Calculated properties

D03 Co<sub>3</sub>Fe, (110) slab, outermost layer Co3Fe, subsurface Co3Fe by r2SCAN meta-GGA => out-of-plane displacement of outer iron atoms (positive away from the slab centre) 0.04 Å, out-of-plane displacement of outer cobalt atoms (positive away from the slab centre) -0.05 Å
IrV3O9 [C2/c], (100) surface, ending in half a plane of Ir over O, from the bulk band edges by r²SCAN+U => conduction band minimum below the vacuum level 5.87 eV
K2LiInAs2 [Cmce], In on Li's site, in the growth that favours it most by r²SCAN+rVV10 with HSE06 band edges (remark: further charges may be stable) => formation energy (charge +2, Fermi level at VBM) -0.68 eV, formation energy (charge +1, Fermi level at VBM) 0.46 eV, formation energy (charge 0, Fermi level at VBM) 1.78 eV
SnCdAg<sub>2</sub>Se<sub>2</sub>S<sub>2</sub> [Fmm2], Sr<sub>Ag</sub>, in the growth that favours it most by r²SCAN+rVV10 with HSE06 band edges => formation energy (E<sub>F</sub> = E<sub>g</sub>/2) 1.25 eV
Dy2RuB6 [Pbam], (010) surface, ending in B over DyB, Dy and RuB and, on the other side, ending in B over B, B, DyB, Dy and Ru by r2SCAN meta-GGA => mean E<sub>surf</sub> 2.85 J/m², average tensile surface stress (τ<sub>11</sub> + τ<sub>22</sub>)/2 1.8 N/m
AgPdRhO4 [Imma], (110) surface, ending in half a plane of Ag over 2 O, from the bulk band edges by r2SCAN meta-GGA => conduction band minimum below the vacuum level 4.92 eV
terbium bismuth oxide Tb<sub>2</sub>BiO<sub>2</sub> [I4/mmm], (001) slab, outermost layer half a plane of Bi, subsurface Tb by r2SCAN meta-GGA => out-of-plane displacement of outer bismuth atoms (positive away from the slab centre) -0.05 Å
FeSi<sub>0.5</sub>Rh<sub>0.5</sub> [Pm-3m], configurationally random alloy by r2SCAN meta-GGA (remark: The cell didn't keep the structure that is given, since its atoms moved up to 1.6 Å from their sites and it was strained by 10%, so its values are those of a distorted form) => ΔE<sub>f</sub> -0.19 eV/atom
BiSb<sub>7</sub>Te<sub>12</sub> [C2/m], Sn<sub>Sb</sub>, site 8j at 0.15 0.38 0.19, in the growth that favours it most by r²SCAN+rVV10 with HSE06 band edges => formation energy (E<sub>F</sub> = E<sub>g</sub>/2) -0.19 eV
tetragonal WNiSr<sub>2</sub>O<sub>6</sub>, (101) slab, outermost layer half a plane of Ni, subsurface O, from the bulk band edges by r²SCAN+U => IP 5.01 eV
vanadium cobalt phosphide VCoP [Pnma], (210) slab, outermost layer P, subsurface V by r2SCAN meta-GGA => directionally averaged tensile surface stress 1.9 N/m
zinc scandium indium selenide ZnScInSe<sub>3</sub> [Cmcm], (011) slab, outermost layer Zn, subsurface 2 Se, from the bulk band edges by r²SCAN+rVV10 => IP 4.87 eV